{"formula": "TaNb2Ga", "sg": "P4/mmm", "xc": "HSE06", "C13 [GPa]": 120.1, "C33 [GPa]": 298.2, "C44 [GPa]": 80.55, "νH": 0.301, "speed of sound (longitudinal, polycrystalline) [km/s]": 5.310, "S-wave velocity of the polycrystalline material [km/s]": 2.833}
{"formula": "VGeSi", "sg": "I4mm", "xc": "PBEsol", "C13 [GPa]": 85.66, "C33 [GPa]": 343.9, "C44 [GPa]": 178.3, "νH": 0.192, "speed of sound (longitudinal, polycrystalline) [km/s]": 7.298, "S-wave velocity of the polycrystalline material [km/s]": 4.504}
{"formula": "PtPd2Cu", "sg": "P4/mmm", "xc": "HSE06", "C13 [GPa]": 175.1, "C33 [GPa]": 235.6, "C44 [GPa]": 83.03, "νH": 0.368, "speed of sound (longitudinal, polycrystalline) [km/s]": 4.355, "S-wave velocity of the polycrystalline material [km/s]": 1.990}
{"formula": "Li4CaP2", "sg": "R-3m", "xc": "PBEsol", "C13 [GPa]": 13.62, "C33 [GPa]": 95.50, "C44 [GPa]": 32.93, "νH": 0.166, "speed of sound (longitudinal, polycrystalline) [km/s]": 7.280, "S-wave velocity of the polycrystalline material [km/s]": 4.607}
{"formula": "Sr2AsBr", "sg": "R-3m", "xc": "WC", "C13 [GPa]": 21.32, "C33 [GPa]": 43.10, "C44 [GPa]": 21.60, "νH": 0.245, "speed of sound (longitudinal, polycrystalline) [km/s]": 3.723, "S-wave velocity of the polycrystalline material [km/s]": 2.163}
{"formula": "Cd2Mg4S5Se", "sg": "R3m", "xc": "PBEsol", "C13 [GPa]": 40.56, "C33 [GPa]": 85.97, "C44 [GPa]": 15.30, "νH": 0.362, "speed of sound (longitudinal, polycrystalline) [km/s]": 4.946, "S-wave velocity of the polycrystalline material [km/s]": 2.297}
{"formula": "RuPtCoNi5", "sg": "P4/mmm", "xc": "PBEsol", "C13 [GPa]": 196.2, "C33 [GPa]": 334.0, "C44 [GPa]": 150.6, "largest on-site spin moment [μB]": 1.768, "νH": 0.301, "speed of sound (longitudinal, polycrystalline) [km/s]": 5.771}
{"formula": "ordered Na0.5Li0.5Se", "sg": "P-6m2", "xc": "LDA", "C13 [GPa]": 15.86, "C33 [GPa]": 139.1, "C44 [GPa]": 2.48, "νH": 0.391}
{"formula": "BaHgSn", "sg": "P-6m2", "xc": "HSE06", "C13 [GPa]": 13.92, "C33 [GPa]": 51.25, "C44 [GPa]": 17.10, "νH": 0.234, "speed of sound (longitudinal, polycrystalline) [km/s]": 2.969, "S-wave velocity of the polycrystalline material [km/s]": 1.750}
{"formula": "Ca2GeS3", "sg": "P-3m1", "xc": "PBEsol", "C13 [GPa]": 45.02, "C33 [GPa]": 109.3, "C44 [GPa]": 54.83, "νH": 0.234, "speed of sound (longitudinal, polycrystalline) [km/s]": 6.138, "S-wave velocity of the polycrystalline material [km/s]": 3.617}
{"formula": "LaPtPdIn", "sg": "R3m", "xc": "PBEsol", "C13 [GPa]": 63.04, "C33 [GPa]": 103.5, "C44 [GPa]": 31.17, "isotropically averaged Drude plasma energy [eV]": 5.030, "in-plane Drude plasma frequency [eV]": 5.655, "c-axis unscreened plasma energy [eV]": 3.454}
{"formula": "BaMg2Pt", "sg": "R3m", "xc": "PBEsol", "C13 [GPa]": 21.20, "C33 [GPa]": 48.24, "C44 [GPa]": 10.49, "isotropically averaged Drude plasma energy [eV]": 3.981, "in-plane Drude plasma frequency [eV]": 4.405, "c-axis unscreened plasma energy [eV]": 2.953}
{"formula": "ordered In0.2Al0.8P", "sg": "I-4", "xc": "PBEsol", "C13 [GPa]": 63.62, "C33 [GPa]": 121.3, "C44 [GPa]": 55.86, "νH": 0.280, "Vickers hardness HV from an empirical formula [GPa]": 6.455, "speed of sound (longitudinal, polycrystalline) [km/s]": 6.892}
{"formula": "SrAg2Al", "sg": "R3m", "xc": "PBEsol", "C13 [GPa]": 21.91, "C33 [GPa]": 61.49, "C44 [GPa]": 6.14, "isotropically averaged Drude plasma energy [eV]": 5.711, "in-plane Drude plasma frequency [eV]": 6.757, "c-axis unscreened plasma energy [eV]": 2.555}
{"formula": "MgHg2ZnTe4", "sg": "R3m", "xc": "HISS", "C13 [GPa]": 28.26, "C33 [GPa]": 77.75, "C44 [GPa]": 15.20, "νH": 0.325, "speed of sound (longitudinal, polycrystalline) [km/s]": 3.277, "S-wave velocity of the polycrystalline material [km/s]": 1.669}
{"formula": "Ag2CdZrS4", "sg": "I-42m", "xc": "PBEsol", "C13 [GPa]": 57.59, "C33 [GPa]": 68.53, "C44 [GPa]": 11.04, "νH": 0.429, "speed of sound (longitudinal, polycrystalline) [km/s]": 3.983, "S-wave velocity of the polycrystalline material [km/s]": 1.404}
{"formula": "LaH2I", "sg": "R-3m", "xc": "vdW-DF-cx", "C13 [GPa]": 8.49, "C33 [GPa]": 39.28, "C44 [GPa]": 11.06, "νH": 0.226}
{"formula": "Sc2InSb", "sg": "R-3m", "xc": "PBEsol", "C13 [GPa]": 53.05, "C33 [GPa]": 89.78, "C44 [GPa]": 44.66, "νH": 0.330, "speed of sound (longitudinal, polycrystalline) [km/s]": 4.120, "S-wave velocity of the polycrystalline material [km/s]": 2.076}
{"formula": "KLaSnF6", "sg": "P3", "xc": "r²SCAN", "C13 [GPa]": 33.13, "C33 [GPa]": 107.7, "C44 [GPa]": 24.67, "νH": 0.318, "speed of sound (longitudinal, polycrystalline) [km/s]": 4.029, "S-wave velocity of the polycrystalline material [km/s]": 2.083}
{"formula": "WMnAl", "sg": "I4mm", "xc": "HISS", "C13 [GPa]": 151.8, "C33 [GPa]": 347.3, "C44 [GPa]": 133.6, "νH": 0.245, "speed of sound (longitudinal, polycrystalline) [km/s]": 6.131, "S-wave velocity of the polycrystalline material [km/s]": 3.563}
{"formula": "BaIn2PbCl6", "sg": "R3", "xc": "PBEsol", "C13 [GPa]": 13.38, "C33 [GPa]": 11.12, "C44 [GPa]": 5.32, "νH": 0.390, "speed of sound (longitudinal, polycrystalline) [km/s]": 2.222, "S-wave velocity of the polycrystalline material [km/s]": 0.943}
{"formula": "CeOHI", "sg": "R-3m", "xc": "HSE06+D3(BJ)", "C13 [GPa]": 17.35, "C33 [GPa]": 70.28, "C44 [GPa]": 16.17, "νH": 0.239}
{"formula": "Zr2CuGe", "sg": "P4/mmm", "xc": "PBEsol", "C13 [GPa]": 117.4, "C33 [GPa]": 175.4, "C44 [GPa]": 75.78, "νH": 0.381, "speed of sound (longitudinal, polycrystalline) [km/s]": 4.781, "S-wave velocity of the polycrystalline material [km/s]": 2.097}
{"formula": "IrPd", "sg": "P4/mmm", "xc": "N12", "C13 [GPa]": 211.9, "C33 [GPa]": 355.4, "C44 [GPa]": 152.1, "isotropically averaged Drude plasma energy [eV]": 7.545, "in-plane Drude plasma frequency [eV]": 7.701, "c-axis unscreened plasma energy [eV]": 7.222}